DFT results

compound & symmetry & theory & result \\
\hline
Sr₃Rh₄Bi₄ & I4̄3m & r2SCAN+rVV10 & Sr 4d contribution to N(EF) in states per eV per Sr atom 0.21; Rh 4d contribution to N(EF) in states per eV per Rh atom 0.57; Bi 6s contribution to N(EF) in states per eV per Bi atom 0.027; Bi 6p contribution to N(EF) in states per eV per Bi atom 0.35 \\
Ca₃Cu₂Si₄ & C2/m & r2SCAN meta-GGA & Ca 3d contribution to N(EF) in states per eV per Ca atom 0.34; Cu 3d contribution to N(EF) in states per eV per Cu atom 0.13; Si 3p contribution to N(EF) in states per eV per Si atom 0.38 \\
L12 YPt3 & Pm-3m & r2SCAN meta-GGA & Y 4d contribution to N(EF) in states per eV per Y atom 0.27; Pt 5d contribution to N(EF) in states per eV per Pt atom 0.74 \\
NbNi₁₂Al₃ & P4/mmm & r2SCAN meta-GGA & Nb 4d contribution to N(EF) in states per eV per Nb atom 0.23; Ni 3d contribution to N(EF) in states per eV per Ni atom 0.54; Al 3p contribution to N(EF) in states per eV per Al atom 0.12 \\
La3Ni3Bi & P63/m & r2SCAN meta-GGA & La 5d contribution to N(EF) in states per eV per La atom 0.56; La 4f contribution to N(EF) in states per eV per La atom 0.053; Ni 3d contribution to N(EF) in states per eV per Ni atom 0.19; Bi 6s contribution to N(EF) in states per eV per Bi atom 0.016; Bi 6p contribution to N(EF) in states per eV per Bi atom 0.24 \\
Nb₅Mo₄Pt & P4/mmm & r2SCAN meta-GGA & Nb 4d contribution to N(EF) in states per eV per Nb atom 0.73; Mo 4d contribution to N(EF) in states per eV per Mo atom 0.57; Pt 5d contribution to N(EF) in states per eV per Pt atom 0.59 \\
Y₂NbC₂ & C2/c & r2SCAN meta-GGA & Y 4d contribution to N(EF) in states per eV per Y atom 0.57; Nb 4d contribution to N(EF) in states per eV per Nb atom 0.52; C 2p contribution to N(EF) in states per eV per C atom 0.093 \\
Rh₂IrPd & R3̄m & r2SCAN meta-GGA & Rh 4d contribution to N(EF) in states per eV per Rh atom 1.29; Ir 5d contribution to N(EF) in states per eV per Ir atom 1.08; Pd 4d contribution to N(EF) in states per eV per Pd atom 0.94 \\
SrAg₃Mn₄O₁₂ & Im3̄ & r2SCAN+U & Ag 4d contribution to N(EF) in states per eV per Ag atom 0.25; Sr 4d contribution to N(EF) in states per eV per Sr atom 0.018; Mn 3d contribution to N(EF) in states per eV per Mn atom 0.29; O 2p contribution to N(EF) in states per eV per O atom 0.14 \\
Sc₃Mg₄Au₄ & Immm & r2SCAN meta-GGA & Sc 3d contribution to N(EF) in states per eV per Sc atom 0.92; Au 5d contribution to N(EF) in states per eV per Au atom 0.053 \\
CaMgAg₂ & R3̄m & r2SCAN meta-GGA & Ca 3d contribution to N(EF) in states per eV per Ca atom 0.55; Ag 4d contribution to N(EF) in states per eV per Ag atom 0.028 \\
LaRuZn11 & C2/m & r2SCAN meta-GGA & La 5d contribution to N(EF) in states per eV per La atom 0.96; La 4f contribution to N(EF) in states per eV per La atom 0.091; Ru 4d contribution to N(EF) in states per eV per Ru atom 1.03; Zn 3d contribution to N(EF) in states per eV per Zn atom 0.009 \\
Pt₉Zn₂Sn & P4/mmm & r2SCAN meta-GGA & Pt 5d contribution to N(EF) in states per eV per Pt atom 0.79; Zn 3d contribution to N(EF) in states per eV per Zn atom 0.015; Sn 5s contribution to N(EF) in states per eV per Sn atom 0.15; Sn 5p contribution to N(EF) in states per eV per Sn atom 0.17 \\
Pd₉Ge₂Bi & P4/mmm & r2SCAN meta-GGA & Pd 4d contribution to N(EF) in states per eV per Pd atom 0.19; Ge 4s contribution to N(EF) in states per eV per Ge atom 0.018; Ge 4p contribution to N(EF) in states per eV per Ge atom 0.26; Bi 6s contribution to N(EF) in states per eV per Bi atom 0.031; Bi 6p contribution to N(EF) in states per eV per Bi atom 0.47 \\
SrAu₂In₂ & P4/nmm & r2SCAN meta-GGA & Sr 4d contribution to N(EF) in states per eV per Sr atom 0.51; Au 5d contribution to N(EF) in states per eV per Au atom 0.083; In 5s contribution to N(EF) in states per eV per In atom 0.055; In 5p contribution to N(EF) in states per eV per In atom 0.56 \\
La₂Rh₄GaSn₃ & P4̄m2 & r2SCAN meta-GGA & La 5d contribution to N(EF) in states per eV per La atom 0.90; La 4f contribution to N(EF) in states per eV per La atom 0.097; Rh 4d contribution to N(EF) in states per eV per Rh atom 0.54; Ga 4s contribution to N(EF) in states per eV per Ga atom 0.045; Ga 4p contribution to N(EF) in states per eV per Ga atom 0.62; Sn 5s contribution to N(EF) in states per eV per Sn atom 0.045 \\